{"compound": "monoclinic Te1 Zr2", "space_group": "No. 12", "system": "(100) surface, 22.8 Å film", "method": "r2SCAN", "mean distance to the closest neighbouring atom [Å]": 2.954, "separation of the film's two opposite outermost atomic planes [Å]": 20.73, "shortest interatomic distance d_min [Å]": 2.888}
{"compound": "orthorhombic Al2 Ba2 Zn1", "space_group": "No. 71", "system": "(010) surface, 6.8 Å film", "method": "PBEsol", "mean distance to the closest neighbouring atom [Å]": 2.826, "separation of the film's two opposite outermost atomic planes [Å]": 5.178, "shortest interatomic distance d_min [Å]": 2.544}